First-principles data

DFT-r2SCAN predicts that MgF2 [Imma, No. 74] has a ΔE(VB1–VB2) of 0.02 eV. DFT-r2SCAN gives Zr2NiPt9 [P4/mmm, No. 123] an E_form of -0.77 eV/atom.